Calculated properties

Q: What does ωB97M-V/SMD//B3LYP-D4 give for transition state 2 of the Sn(OH)<sub>3</sub>-OSn(OH)<sub>3</sub> + HF<sub>2</sub>⁻ reaction in aqueous solution (Sn–O scission, cluster model of SnO<sub>2</sub>) (6 further explicit waters, etchant at 1 mol/L, a path on which the metal first binds the new group; at this point: Sn-F forms)?
A: The Sn-O Wiberg bond order (bond to the leaving group) is 0.43, the intrinsic atomic orbital charge on the central Sn is 2.00 e, the intrinsic atomic orbital charge on the leaving O is -0.87 e and the Sn-F Wiberg bond order (forming bond) is 0.06.